With RPBE//rev-vdW-DF2, we obtain for O3 on the TMM-covered Ru(10-15) surface (2.2 TMM nm⁻²) (1.35 nm² cell, tmm: trimethylenemethane) (remark: the same calculation in rev-vdW-DF2 missed its lab check on clean surfaces; an adsorbed state may be short-lived; it may split as it lands; the layer has a lower arrangement that the search missed; the search may have missed a lower arrangement of the layer) an adsorption energy (negative if bound) of -3.64 eV. With RPBE//rev-vdW-DF2, we obtain for Ru(chd)(CO)3 adsorbed on Ru/Si-terminated CsCl-type RuSi(110) (chd: 1,3-cyclohexadiene) (remark: the same calculation in rev-vdW-DF2 missed its lab check) an adsorption energy (negative if bound) of 0.10 eV. Calculations on BH3 adsorbed on Ir(111) precovered with 1.9 hfac per nm² (1.61 nm² cell, hfac: hexafluoroacetylacetonate) with r2SCAN+rVV10//rev-vdW-DF2 (remark: the same calculation in rev-vdW-DF2 missed its lab check on clean surfaces) yield an adsorption energy (negative if bound) of -3.14 eV. With optB88-vdW//rev-vdW-DF2, we obtain for CH3CH(CH3)CH3 adsorbed on the Al/Cu-terminated (101) surface of θ-CuAl2 (remark: the same calculation in rev-vdW-DF2 missed its lab check) an adsorption energy (negative if bound) of -0.42 eV and a formation energy (against CH4(g) and H2(g)) of 1.48 eV. With rev-vdW-DF2, we obtain for AlCpI2 adsorbed on Al/Cu-terminated η2-CuAl(001) (axes b < c < a) (remark: this method missed its lab check; an adsorbate's ring lies on the surface, and has nearly left its metal) an adsorption energy (negative if bound) of -2.68 eV and a formation energy (against Al(s), CH4(g), HI(g) and H2(g)) of 1.20 eV. With HSE06-D3//r2SCAN+rVV10, we obtain for aniline adsorbed on bare rutile GeO2(110) (coverage 0.93 per nm², intact) (remark: depends on the slab's thickness) an adsorption energy (negative if bound) of -2.26 eV. Calculations on CH2CO on (010)-oriented NiSi with a mixed Ni/Si terminating layer (crystal axes chosen so that b < a < c) with rev-vdW-DF2 (remark: this method missed its lab check) yield an adsorption energy (negative if bound) of -2.54 eV and a formation energy (against CH4(g), H2O(g) and H2(g)) of 1.32 eV. Calculations on pyridine adsorbed on Ge(110), with one H on each top Ge atom (coverage 0.74 per nm², intact) with r2SCAN+rVV10 (remark: not checked against measurements) yield an adsorption energy (negative if bound) of -0.36 eV. Calculations on O2 adsorbed on hydroxylated MgO(111), with 13.1 bridging OH per nm² (coverage 1.09 per nm², intact) with r2SCAN+rVV10 (remark: not checked against measurements; the gap nearly closes, so it's sensitive to the cell and method) yield an adsorption energy (negative if bound) of -0.12 eV. With RPBE-D3//r2SCAN+rVV10, we obtain for acetylacetone (enol) adsorbed on bare Si(111), with adatoms and rest atoms (2×2) (coverage 0.65 per nm², intact) (remark: the same calculation in r2SCAN+rVV10 missed its lab check; at best metastable, as a reacted form is lower in r2SCAN+rVV10) an adsorption energy (negative if bound) of -1.43 eV. With r2SCAN+rVV10//rev-vdW-DF2, we obtain for adsorbed SiH4 on the Si-terminated (111) surface of C54-phase TiSi2 at a CH3 precoverage of 10.3 nm⁻² (1.36 nm² cell) (remark: the same calculation in rev-vdW-DF2 missed its lab check on clean surfaces; the surface itself rearranges; the layer has a lower arrangement that the search missed; may include a further rebuilding of the surface) an adsorption energy (negative if bound) of -0.22 eV. Calculations on adsorbed RhCl3 on RhAl(110) (mixed Al/Rh termination, 15.8 Rh/nm² preadsorbed) (1.01 nm² cell) with RPBE//rev-vdW-DF2 (remark: the same calculation in rev-vdW-DF2 missed its lab check on clean surfaces; the surface itself rearranges; it may split as it lands) yield an adsorption energy (negative if bound) of -3.46 eV.